Simulation summary

## PdAu6Zn5 (#65)
DFT-r2SCAN results
electron occupation of the 4d subshell per palladium atom: 9.5
E_F-referenced center of mass of the occupied Pd 4d partial DOS: -2.71 eV
electron occupation of the 5d subshell per gold atom: 9.8
E_F-referenced center of mass of the occupied Au 5d partial DOS: -4.95 eV
electron occupation of the 3d subshell per zinc atom: 10
E_F-referenced center of mass of the occupied Zn 3d partial DOS: -7.78 eV

## K6OTe2 (P-3m1)
r2SCAN+rVV10 results
electron occupation of the 5p subshell per tellurium atom: 5.3
occupied Te 5p band centre relative to the VBM: -0.85 eV

## Ag2GeO4 (#70)
DFT-r2SCAN results
electron occupation of the 2p subshell per oxygen atom: 5.0
occupied O 2p band centre relative to the VBM: -3.39 eV

## NaC2O3N2H3 (#11)
DFT-r2SCAN results
electron occupation of the 2p subshell per carbon atom: 2.8
occupied C 2p band centre relative to the VBM: -5.87 eV
electron occupation of the 2p subshell per oxygen atom: 4.6
occupied O 2p band centre relative to the VBM: -4.26 eV
electron occupation of the 2p subshell per nitrogen atom: 2.7
occupied N 2p band centre relative to the VBM: -6.05 eV

## Ca(NH2)2 (P21/c)
DFT-r2SCAN results
electron occupation of the 2p subshell per nitrogen atom: 4.5
occupied N 2p band centre relative to the VBM: -2.67 eV
electron occupation of the 1s subshell per hydrogen atom: 0.4
occupied H 1s band centre relative to the VBM: -5.80 eV

## FeW(PO4)2 (#11)
r2SCAN+U results
electron occupation of the 3d subshell per iron atom: 6.2
occupied Fe 3d band centre relative to the VBM: -3.41 eV
electron occupation of the 5d subshell per tungsten atom: 3.5
occupied W 5d band centre relative to the VBM: -4.40 eV
electron occupation of the 3p subshell per phosphorus atom: 1.0
occupied P 3p band centre relative to the VBM: -7.24 eV

## ZrNi15Sb4 (#123)
DFT-r2SCAN results
electron occupation of the 4d subshell per zirconium atom: 3.2
E_F-referenced center of mass of the occupied Zr 4d partial DOS: -3.31 eV
electron occupation of the 3d subshell per nickel atom: 8.9
E_F-referenced center of mass of the occupied Ni 3d partial DOS: -2.09 eV
electron occupation of the 5s subshell per antimony atom: 1.6
E_F-referenced center of mass of the occupied Sb 5s partial DOS: -11.12 eV

## Ca3Ag2Si4 (#12)
DFT-r2SCAN results
electron occupation of the 4d subshell per silver atom: 9.8
E_F-referenced center of mass of the occupied Ag 4d partial DOS: -5.63 eV
electron occupation of the 3p subshell per silicon atom: 3.6
E_F-referenced center of mass of the occupied Si 3p partial DOS: -2.80 eV

## Sn6SiO8 (#186)
DFT-r2SCAN results
electron occupation of the 2p subshell per oxygen atom: 5.0
occupied O 2p band centre relative to the VBM: -3.83 eV

## BaNi5Sn2 (#71)
DFT-r2SCAN results
electron occupation of the 5p subshell per tin atom: 3.1
E_F-referenced center of mass of the occupied Sn 5p partial DOS: -3.09 eV

## La2ZrPt3Ge4 (#115)
DFT-r2SCAN results
electron occupation of the 5d subshell per platinum atom: 8.9
E_F-referenced center of mass of the occupied Pt 5d partial DOS: -3.80 eV
electron occupation of the 4s subshell per germanium atom: 1.4
E_F-referenced center of mass of the occupied Ge 4s partial DOS: -8.88 eV
electron occupation of the 4p subshell per germanium atom: 2.8
E_F-referenced center of mass of the occupied Ge 4p partial DOS: -3.24 eV

## VPd6Tl (#123)
DFT-r2SCAN results
electron occupation of the 3d subshell per vanadium atom: 3.6
E_F-referenced center of mass of the occupied V 3d partial DOS: -1.95 eV
electron occupation of the 4d subshell per palladium atom: 9.3
E_F-referenced center of mass of the occupied Pd 4d partial DOS: -2.73 eV
electron occupation of the 6s subshell per thallium atom: 1.4
E_F-referenced center of mass of the occupied Tl 6s partial DOS: -6.80 eV

## RbGdMnTe3 (Cmcm)
r2SCAN+rVV10 results
electron occupation of the 4p subshell per rubidium atom: 6.0
occupied Rb 4p band centre relative to the VBM: -10.94 eV
electron occupation of the 5d subshell per gadolinium atom: 1.9
electron occupation of the 4f subshell per gadolinium atom: 7.1
occupied Gd 4f band centre relative to the VBM: -4.99 eV
electron occupation of the 3d subshell per manganese atom: 5.4

## BaPd4SnP2 (#123)
DFT-r2SCAN results
electron occupation of the 5p subshell per barium atom: 6.0
E_F-referenced center of mass of the occupied Ba 5p partial DOS: -13.86 eV
electron occupation of the 4d subshell per palladium atom: 9.3
E_F-referenced center of mass of the occupied Pd 4d partial DOS: -3.62 eV
electron occupation of the 5s subshell per tin atom: 1.5
E_F-referenced center of mass of the occupied Sn 5s partial DOS: -7.69 eV

## Ca8AuSb5 (#82)
r2SCAN+rVV10 results
electron occupation of the 5d subshell per gold atom: 9.9
occupied Au 5d band centre relative to the VBM: -4.16 eV
electron occupation of the 5s subshell per antimony atom: 1.8
occupied Sb 5s band centre relative to the VBM: -8.38 eV
electron occupation of the 5p subshell per antimony atom: 4.9
occupied Sb 5p band centre relative to the VBM: -1.45 eV

## LaNi3Pt2 (#191)
DFT-r2SCAN results
electron occupation of the 5d subshell per lanthanum atom: 2.2
E_F-referenced center of mass of the occupied La 5d partial DOS: -3.10 eV
electron occupation of the 4f subshell per lanthanum atom: 0.2
E_F-referenced center of mass of the occupied La 4f partial DOS: -2.11 eV
electron occupation of the 3d subshell per nickel atom: 8.8
E_F-referenced center of mass of the occupied Ni 3d partial DOS: -1.72 eV

## PtCrTe4 (#10)
r2SCAN+rVV10 results
electron occupation of the 5p subshell per tellurium atom: 4.2
E_F-referenced center of mass of the occupied Te 5p partial DOS: -2.97 eV

## Cd2ZnTe2Se (#36)
r2SCAN+rVV10 results
electron occupation of the 5p subshell per tellurium atom: 5.1
occupied Te 5p band centre relative to the VBM: -1.99 eV
electron occupation of the 4p subshell per selenium atom: 5.2
occupied Se 4p band centre relative to the VBM: -2.63 eV

## Ca6Au3N (P21/c)
DFT-r2SCAN results
electron occupation of the 5d subshell per gold atom: 9.9
E_F-referenced center of mass of the occupied Au 5d partial DOS: -4.71 eV
electron occupation of the 2p subshell per nitrogen atom: 4.9
E_F-referenced center of mass of the occupied N 2p partial DOS: -2.47 eV

## Ca3Cu2Au4 (C2/m)
DFT-r2SCAN results
electron occupation of the 3d subshell per copper atom: 9.8
E_F-referenced center of mass of the occupied Cu 3d partial DOS: -2.56 eV
electron occupation of the 5d subshell per gold atom: 9.8
E_F-referenced center of mass of the occupied Au 5d partial DOS: -4.80 eV

## Mg6PtAu2 (#71)
DFT-r2SCAN results
electron occupation of the 5d subshell per platinum atom: 9.6
E_F-referenced center of mass of the occupied Pt 5d partial DOS: -3.35 eV
electron occupation of the 5d subshell per gold atom: 9.9
E_F-referenced center of mass of the occupied Au 5d partial DOS: -5.25 eV

## Zr4GaGe3 (#6)
DFT-r2SCAN results
electron occupation of the 4s subshell per germanium atom: 1.3
E_F-referenced center of mass of the occupied Ge 4s partial DOS: -9.26 eV
electron occupation of the 4p subshell per germanium atom: 2.9
E_F-referenced center of mass of the occupied Ge 4p partial DOS: -3.33 eV

## Zr(SeO4)2 (Pnma)
DFT-r2SCAN results
electron occupation of the 4d subshell per zirconium atom: 1.7
occupied Zr 4d band centre relative to the VBM: -4.20 eV
electron occupation of the 4p subshell per selenium atom: 1.4
occupied Se 4p band centre relative to the VBM: -5.71 eV
electron occupation of the 2p subshell per oxygen atom: 4.9
occupied O 2p band centre relative to the VBM: -2.47 eV

## C10H10F2N6O6 (#14)
r2SCAN+rVV10 results
electron occupation of the 2p subshell per nitrogen atom: 3.8
occupied N 2p band centre relative to the VBM: -5.80 eV
electron occupation of the 2p subshell per fluorine atom: 5.2
occupied F 2p band centre relative to the VBM: -6.21 eV